Simulation summary

| crystal | system | method | remark | result |
|---|---|---|---|---|
| Cl_Si substitution at the coincidence-site-lattice interface between tetragonal MoSi₂(110) and a graphene bilayer | most stable site, one solute atom per 0.71 nm², matched at 4:13 surface cells, rotated by 13.9°, graphene strained by 2.1% and 1.8% | r2SCAN+rVV10 | an idealized interface, with no sites tried inside the graphene | shortest Cl-Si distance from the solute 2.18 Å; shortest Cl-Mo distance from the solute 2.50 Å; shortest Cl-C distance from the solute 2.94 Å; Bader charge of the Cl solute -0.79 e; Voronoi volume of the Cl solute 18.9 Å³ |
| H adatom on Rh(100) | - | RPBE | not checked against measurements | adsorption energy from the free atom (negative if bound) -2.666 eV |
| elementary step *AlCl + *H → *Al + *HCl on the Al-terminated (101̄1) surface of Ni₂Al₃ | - | harmonic transition-state theory on rev-vdW-DF2 | this method missed its lab check on barriers; probably too high; only an estimate, as no saddle converged | log10 of the forward rate constant in s⁻¹ (200 °C, per site at unit coverages) -10.4; log10 of the forward rate constant in s⁻¹ (300 °C, per site at unit coverages) -6.0; log10 of the forward rate constant in s⁻¹ (400 °C, per site at unit coverages) -2.9; log10 of the backward rate constant in s⁻¹ (300 °C, per site at unit coverages) 9.8 |
| GeS₂ glass | reaction S-S + CH3OH → S-OCH3 + H-S of one molecule with one S-S bond, at one 2.06 Å bond picked for a low transition state, with the attacked S bonded to 1 S and 1 Ge, and the leaving S to 1 S and 1 Ge at an angle of 100° to the bond | rev-vdW-DF2 on r2SCAN+rVV10 geometries | not checked against measurements; a learned potential made the glass | energy of the molecule beside the bond before it reacts (relative to the free gas and the empty glass) -0.61 eV |